First-principles data

* Ti3Ta3Al2C4 [P3m1], neutral Al vacancy (next to 6 Al and 6 Ti), 48-atom cell, from the pure elements: MACE-MPA-0 (machine-learned potential) E$_f$ 2.28 eV
* ordered Al0.5In0.5GaS3 [R3, #146]: HSE06 calculated energy band gap 2.16 eV
* Y$_2$O$_3$ [R$\bar{3}$c, rhombohedral]: PBEsol (remark: doubtful: it includes the strain energy of another functional's geometry) enthalpy of formation -3.64 eV atom⁻¹; vs experiment: Y2O3 (C): formation enthalpy -1905.3 kJ/mol, or -3.9494 eV/atom (298 K)
* fluorite-type LaH2 [Fm-3m]: LDA average DOS within approximately ±0.2 eV of the Fermi level 0.318 states/eV per atom, average band velocity magnitude at E$_F$ 5.082 10⁵ m/s
* InGaAlP$_3$ [Cm, monoclinic], (010) face, 6.0 Å thick: WC valence band maximum below the vacuum level 5.35 eV
* NaLaZr$_2$O$_6$ [Imm2, orthorhombic]: r2SCAN lattice constant a 5.808 Å, unit-cell parameter b 8.095 Å, c 5.752 Å
* BP [P63/mmc], sheet, 3 layers: rev-vdW-DF2 valence band maximum below the vacuum level 5.33 eV
* CaCu5-type SrCu$_5$: PBE (remark: doubtful: it includes the strain energy of another functional's geometry) enthalpy of formation -0.05 eV atom⁻¹
* Pb3SeTe2 [P-3m1], (10-10) surface, 11.6 Å film: PBEsol electron affinity 4.17 eV
* PtSn$_4$ [Ccce, orthorhombic]: WC (remark: doubtful: it includes the strain energy of another functional's geometry) enthalpy of formation -0.32 eV atom⁻¹
* SnCuO$_2$ [P4mm, tetragonal], two-dimensional crystal, 3-layer slab: LDA cleavage energy E$_{cl}$ 0.50 J/m²
* rutile VO$_2$, (100) face, 9.1 Å thick: PET-OMat-S (machine-learned potential) surface energy γ 1.02 J/m²
* ZrMoTeO$_8$ [P3m1, trigonal]: PBE+D3(BJ) enthalpy of formation -1.92 eV atom⁻¹
* YGaO$_3$ [R32, rhombohedral], Vac$_{O}$ (q = 0) center (next to 2 Ga and 2 Y), vs. pure elements, 40 atoms/cell: r2SCAN E$_f$ 5.95 eV
* Ta2CSe [Imm2]: PBEsol average DOS within approximately ±0.2 eV of the Fermi level 0.178 states/eV per atom, average band velocity magnitude at E$_F$ 3.605 10⁵ m/s, Hill-averaged shear modulus G$_H$ 149.6 GPa, modulus of elasticity (Hill average) 368.8 GPa, Poisson's ratio (Voigt–Reuss–Hill average) 0.233, longitudinal acoustic velocity (polycrystalline average) 5.688 km s⁻¹
* Re$_2$B [I4/mcm, tetragonal]: WC calculated energy band gap 0.00 eV; vs experiment: Re2B (hexagonal): band gap 0 eV (a metal, no gap)
* Ga$_2$Al$_2$SbP$_3$ [P3m1, trigonal]: PBEsol atomic volume 22.3 Å^3/atom
* GeSi$_5$ [P3m1, trigonal], (11$\bar{2}$0) face, 7.7-Å-thick slab passivated with hydrogen: PBEsol valence band maximum below the vacuum level 4.67 eV
* VPtSi [F-43m]: PBE lattice constant a 5.819 Å, density 9.243 g/cm³, average nearest-neighbor distance 2.519 Å, smallest interatomic separation 2.519 Å
* fcc Ti, (001) face, 6.2 Å thick: PBE average nearest-neighbor distance 2.799 Å, slab thickness d between the centres of the outermost atoms 3.806 Å, smallest interatomic separation 2.799 Å
* SnSiO$_4$ [Cmmm, orthorhombic], (010) face, 12.9 Å thick: HSE06@PBE electron affinity 5.34 eV
* CdBe$_4$S$_3$Se$_2$ [Cm, monoclinic], O$_{i}$ (q = 0) center, vs. pure elements, 30 atoms/cell: PBEsol E$_f$ -0.97 eV
* xenotime YPO4 [I41/amd], (110) surface, 12.2 Å film: r2SCAN average nearest-neighbor distance 1.667 Å, slab thickness d between the centres of the outermost atoms 11.55 Å, smallest interatomic separation 1.529 Å
* GeSn$_3$ [P2/m, monoclinic]: r2SCAN+SOC average DOS within approximately ±0.4 eV of the Fermi level 0.081 states/eV per atom